Computed values

crystal & symmetry & case & method & remark & result \\
\hline
amorphous indium zinc oxide with an atomic In:Zn ratio of 2:1 & - & O atom (bonded to 4 In; 3.68 Å from the defect) at an O vacancy with one H 4.4 Å away (charge -1; as H on metal; the missing O was bonded to 2 In and 2 Zn; the metals nearest to the vacant site are In at 1.8 Å, In at 2.0 Å, Zn at 2.2 Å, Zn at 3.2 Å and In at 3.5 Å) & r2SCAN & such values missed their lab check; a learned potential made the glass; the structure isn't a minimum in HSE06; it may ionize in a larger cell; metals trap two of the electrons, and in HSE06 such forms are almost never as stable as charge +1 & ¹⁷O C_Q 1.87 MHz; asymmetry parameter of the nuclear quadrupole interaction 0.34 \\
α-Al2O3 & - & substitutional C impurity at the O site neighboring a substitutional Y impurity at the Al site, charge +1, spin 1/2, about C1 symmetry, nucleus: Al with 5 O at 1.86 to 1.99 Å and 1 C at 2.10 Å, 2.1 Å from the atom with the most spin & DD-PBE0 on HSE06 geometries & a lower, rearranged state exists; the isotropic part lacks core polarization & ²⁷Al Fermi contact coupling A_iso 38.9 MHz; axial part b of the aluminum-27 hyperfine interaction (A∥ = A_iso + 2b) 6.83 MHz \\
amorphous SiO2 surface with 1.4 free OH/nm² & - & etch step (*O)SiF3 + H2O(g) → *OH + SiF3(OH)(g) (H2O breaking the last Si-O back bond; once the site has reacted with 2 HF), at the Si that starts bonded to F at 1.56, F at 1.57, F at 1.58 and O at 1.59 Å, whose 1.59 Å bond breaks, 1.45 nm² cell & r²SCAN+rVV10 & one patch of a glass that a learned potential made; one site of one small amorphous model; the surface is metastable, as it has a lower form & E_HOMO − E_vac of the slab before reaction -7.97 eV; position of the slab's lowest empty level prior to reaction, with the vacuum level set to zero -2.32 eV; change in surface-normal dipole per cell at the TS vs. the pre-reaction surface (outward positive) -0.20 e Å \\
the reaction Rh(EtCp)(cod)* → Rh(cyclo[CH2CH2CHCHCH2CHCHCH])(EtCp)* + H* on Rh(111) precovered with 5.7 NH per nm² & - & 1.57 nm² cell, cod: 1,5-cyclooctadiene & harmonic transition-state theory on r²SCAN+rVV10//rev-vdW-DF2 & the same calculation in rev-vdW-DF2 missed its lab check on clean surfaces' barriers; any barrier to entering the layer is left out; the slab's lower magnetic state isn't used; may be too fast, as any rise to the separated fragments isn't counted & log10 of the reactive uptake coefficient at 300 °C, excluding site blocking by the layer -1.5 \\
BN & F-43m & Cu on B's site, charge 0, spin 1, about C2v symmetry, nucleus: N with 4 B at 1.54 to 1.57 Å, 3.93 Å from the atom with the most spin, mean of 4 alike & PBEsol on HSE06 geometries & - & isotropic ¹⁴N hfcc 1.57 MHz; dipolar hyperfine coupling T of ¹⁴N (A∥ = A_iso + 2T) 0.59 MHz; ¹⁴N nuclear quadrupole coupling constant -0.23 MHz; spin density integrated over the atom's Voronoi cell 0.018 electrons \\
monoclinic HfO2 & P21/c & Y on Hf's site next to interstitial Li, charge -1, spin 1/2, about C1 symmetry, nucleus: Y with 7 O at 2.16 to 2.33 Å, part of the defect, 3.51 Å from the atom with the most spin & DD-PBE0 on HSE06 geometries & this charge is never the stable one & spin density integrated over the atom's Voronoi cell 0.000 electrons \\
substitutional Si on the C site near the SiO2/4H-SiC(1-100) interface & - & 1.0 Å into the 4H-SiC from interface 2, at a site bonded to 4 Si & r2SCAN & one site in one model; the same calculation in HSE06 missed its lab check & Et − Ev (+1/0), 4H-SiC 0.19 eV \\
Os & P63/mmc, No. 194 & vacancy-mediated Sn diffusion, on Os's site, paired with a vacancy of Os & r2SCAN & this method missed its lab check on differences between solutes & intrinsic diffusion activation energy (equilibrium vacancies) 5.83 eV; extrinsic diffusion activation energy (fixed vacancy concentration) 2.56 eV \\
ScAl7N8 & Cm, No. 8 & substitutional Ir impurity at the Al site, an ordered alloy, on the 2a site with 4 N neighbours at a mean 1.91 Å & r2SCAN & - & Ir–N nearest-neighbour bond length for charge +3 1.89 Å; off-centre displacement of the Ir atom at charge +3 0.29 Å; Ir–N nearest-neighbour bond length for charge +2 1.90 Å; off-centre displacement of the Ir atom at charge +2 0.35 Å; Ir–N nearest-neighbour bond length for charge +1 1.99 Å; off-centre displacement of the Ir atom at charge +1 0.36 Å \\
amorphous In-Ga-Zn oxide (In:Ga:Zn = 1:4:1) & - & O atom (neighbours Ga at 1.85 Å (which has 4 O), Ga at 1.95 Å (5 O), In at 2.10 Å (5 O); 2.66 Å from the defect) at an O vacancy (charge 0; the missing O was bonded to 3 In and 1 Ga; nearest metals Ga at 1.6 Å, In at 1.8 Å, In at 2.6 Å, In at 2.7 Å and Ga at 3.2 Å) & r²SCAN ΔSCF & not checked against measurements; a learned potential made the glass & O 1s XPS binding energy shift vs. the mean over O atoms in the defect-free film 0.11 eV \\
ScAl & Pm-3m, No. 221 & vacancy-mediated Mo diffusion, on Al's site, paired with a vacancy of Al & PBEsol on r²SCAN geometries & the same calculation in r2SCAN missed its lab check; the whole cell distorts, so it may depend on the cell's size; an upper bound & extrinsic diffusion activation energy (fixed vacancy concentration) 2.92 eV \\
Zn at the coherent Cu(111)/bilayer h-BN interface & - & one solute atom per 0.66 nm², matched at 1:1 surface cells, rotated by 0°, BN strained by 0.7% and 0.7% & rev-vdW-DF2 & the same calculation in r2SCAN missed its lab check; an idealized interface, with no sites tried inside the BN; includes a transfer of charge that parted faces wouldn't have & solute-induced change in the work of separation per solute atom in the Rice-Wang model, solute on the BN side after fracture (negative = embrittling) 1.43 eV \\
F/W(100) with 10.0 F atoms nm⁻² adsorbed on the originally clean surface & - & 0.80 nm² cell & r²SCAN+rVV10 & r2SCAN+rVV10's magnetism here may be an artefact; this method missed its lab check on level shifts & work function Φ 7.00 eV; change in surface work function compared with the surface before modification 2.57 eV \\
protonolysis reaction Ta(CH3)3Cl2(g) + CH3CH2OH(g) → Ta(CH3CH2O)(CH3)3Cl(g) + HCl(g) & - & - & ωB97M-V//ωB97X-D3(BJ) & - & quantum tunnelling correction factor at 100 °C from the Eckart model for the highest transition state 1.4; quantum tunnelling correction factor at 200 °C from the Eckart model for the highest transition state 1.2; quantum tunnelling correction factor at 300 °C from the Eckart model for the highest transition state 1.2; quantum tunnelling correction factor at 400 °C from the Eckart model for the highest transition state 1.1 \\
3C-SiC & F-43m & Fe on Si's site, 3C polytype, charge +1, spin 1/2, about D2d symmetry, nucleus: C with 4 Si at 1.88 to 1.89 Å, 3.62 Å from the atom with the most spin, mean of 4 alike & HSE06 & the ground state is unsure; may be spin-contaminated & ¹³C hyperfine A-tensor eigenvalue closest to zero 0.68 MHz; principal ¹³C hyperfine coupling constant of intermediate magnitude 0.98 MHz; largest-magnitude principal value of the ¹³C hyperfine tensor 3.18 MHz; core spin-polarisation contribution to the ¹³C Fermi contact term 0.02 MHz \\
short-circuited Ru(0001)/ZrO2(111)/Ru(0001) capacitor with a polar Pca2_1 film & - & 6 cation planes thick, hcp Ru strained to fit the film, abrupt single-domain model, polarization counted from cubic fluorite, with 1/2 O removed and 1/2 F added for each outermost cation at its top interface, polarized toward the top interface, planes counted from the interface that the polarization points away from & r²SCAN+rVV10 & not checked against measurements & layer-resolved density of states at EF for cation layer 1 0.094 per eV per cation; layer-resolved density of states at EF for cation layer 2 0.0051 per eV per cation; layer-resolved density of states at EF for cation layer 3 0.00029 per eV per cation; layer-resolved density of states at EF for cation layer 4 0.00030 per eV per cation; layer-resolved density of states at EF for cation layer 5 0.0068 per eV per cation; layer-resolved density of states at EF for cation layer 6 0.16 per eV per cation \\
VN & P-6m2, No. 187 & vacancy-mediated Pt diffusion, on N's site, paired with a vacancy of N & optB86b-vdW on r²SCAN geometries & the same calculation in r2SCAN missed its lab check; may not be converged with the cell's size; an upper bound & extrinsic diffusion activation energy (fixed vacancy concentration) 2.38 eV \\
In-Ga-Zn oxide (amorphous, 3:2:1 metal atomic ratio) & - & In atom (bonded to 6 O at 2.11 to 2.37 Å), defect-free, quenched sample 6 & r²SCAN with semicore states & such values missed their lab check, which had only other elements; a learned potential made the glass & C_Q (e²qQ/h) of ¹¹⁵In 219 MHz \\
initially adsorbate-free Mo(100) slab with F added at an areal density of 2.5 nm⁻² & - & recoil ejection of MoF from the surface, kick along the outward normal to the group MoF as a whole with ligands that it shared with its neighbours, which has 9 Mo-Mo and 1 F-Mo bonds to the surface and whose Mo lies 1.67 Å below the highest atom, 0.79 nm² cell at 0 K, one trajectory after a recoil of 7.908 eV & r²SCAN molecular dynamics & - & net restoring force F acting on the recoiling MoF at 15.34 fs 3.90 eV/Å; net restoring force F acting on the recoiling MoF at 31.86 fs 2.89 eV/Å; net restoring force F acting on the recoiling MoF at 50.37 fs 2.25 eV/Å; net restoring force F acting on the recoiling MoF at 73.57 fs 1.79 eV/Å; net restoring force F acting on the recoiling MoF at 96.45 fs 1.51 eV/Å; net restoring force F acting on the recoiling MoF at 128.17 fs 1.16 eV/Å \\
amorphous gallium zinc oxide with an atomic Ga:Zn ratio of 1:2 & - & O atom (bonded to 1 Ga and 2 Zn at 1.80 to 1.95 Å), defect-free, quenched sample 4 & r²SCAN with semicore states & such values missed their lab check; a learned potential made the glass & ¹⁷O C_Q 4.93 MHz \\
gas-phase abstraction Rh(EtCp)(CO)2 + O → Rh(cyclo[C(CHCH3)CHCHCHCH])(CO)2 + OH & - & - & ωB97X-D3(BJ) & - & reaction entropy ΔSr (298 K, 1 bar) 32.7 J/(mol K); vibrational zero-point term in ΔrH -15.8 kJ mol⁻¹ \\
tin interstitial in amorphous Ti37Al27C36 & - & relaxed from the largest voids, mean over sites & PBEsol on r²SCAN geometries & not checked against measurements; a learned potential made the glass; an estimate, as the glass settled further at some sites & incorporation energy with respect to bulk Sn 1.24 eV \\
otherwise clean Si0.75Ge0.25(001)-2×1 & - & band of the bend of SiH bonded to three Si (mixed with the bend of SiH bonded to Ge and two Si; 2 modes per cell) at the reacting site before the step H* + H* → H2(g) (at the two atoms of one dimer (Si-H and Si-H)), 2.4 nm² cell & r²SCAN+rVV10 & - & minimum harmonic wavenumber among the band's modes 624 cm^-1; max. harmonic freq. in the band 629 cm^-1 \\
the 180° domain wall on (110) in polar orthorhombic (Pca21) Zr0.75Hf0.25O2 & - & with the tetragonal pattern kept and the polar layers shifted by half a cell, cations ordered with one Hf in each 12-atom cell & LDA on r²SCAN+rVV10 geometries & not checked against measurements; the cell's two walls differ & areal energy density of the domain wall 378.9 mJ/m²; energy barrier for collective wall migration by one step (O remains in its cation tetrahedron) 29.4 mJ/m² \\
Ru & P63/mmc, No. 194 & randomly distributed Mg_Ru substitutional defects, 12.0 per 100 lattice sites & PBEsol & - & DOS at EF 0.87 states/(eV atom) \\
Ta(CH3OH)(CH3O)4(NH2)* decomposition to Ta(CH3O)4(NH2)* and CH3OH* over the N-terminated (10-11) facet of epsilon-TaN & - & - & harmonic transition-state theory on RPBE//rev-vdW-DF2 & - & log10 k_fwd (s⁻¹) at 200 °C 8.6; log10 k_fwd (s⁻¹) at 300 °C 9.2; log10 k_fwd (s⁻¹) at 400 °C 9.7 \\
cyclo-C(CH2)CHCHCHCH–Ir adsorbed on Ir(211) with 3.7 O per nm² preadsorbed & - & 1.09 nm² cell & r²SCAN+rVV10//rev-vdW-DF2 & the same calculation in rev-vdW-DF2 missed its lab check on clean surfaces & formation energy, ΔE_form, using solid Ir, CH4 gas and H2 gas as references 5.38 eV \\
clean NiSi(010) surface (indexed in Pnma with b as the shortest axis) & - & Si atom (bonded to 3 H and N, and to 2 Ni of the surface) of intact adsorbed SiH3(NMe2), coverage 0.89 per nm² & RPBE ΔSCF on r²SCAN+rVV10 geometries & its lab check passed, but had no case like this; the thin slab distorts; the surface is metastable, as it has a lower form & Si 2p3/2 binding energy (referenced to the Fermi level, calibrated to one measured line) 101.02 eV; Si 2p3/2 binding energy shift relative to the substrate peak 1.34 eV \\
gaseous Ru(Me-amd)2(CO) & - & name: carbonylbis(N,N'-dimethylacetamidinato)ruthenium & binary-encounter-Bethe (BEB) theory on G0W0 levels//ωB97X-D3(BJ) & not checked against measurements & maximum total electron ionization cross section σ_max 43.6 Å²; peak position of the electron-impact ionization cross section 74 eV \\
indium interstitial in amorphous NbN & - & relaxed from the largest voids, mean over sites & PBEsol on r²SCAN geometries & the same calculation in r2SCAN missed its lab check; a learned potential made the glass; other atoms move most in some hops; the glass settled further at some sites; single hops understate the barrier to diffusion & smallest single-jump activation barrier 2.03 eV \\
reactant adduct in the vapor-phase protolysis step MoO2Br2 + CH3SH → MoO2(CH3S)Br + HBr & - & singlet & r²SCAN-D4//ωB97X-D3(BJ) & not checked against measurements & ΔH_298 with respect to the isolated reactants -32.3 kJ mol⁻¹ \\
fourth intermediate in the aqueous cleavage of the Si-O bond of SiF3-OSn(OH)3 (a cluster model of a silicate of Sn) by H3PO4 & - & 3 further explicit waters, etchant at 1 mol/L, associative path; at this point: adduct & ωB97M-V/SMD//B3LYP-D4 & - & Wiberg bond index of the Si–O bond to the leaving group 0.44; intrinsic atomic orbital (IAO) charge on the Si center 1.94 e; IAO partial charge of the leaving oxygen atom -0.83 e \\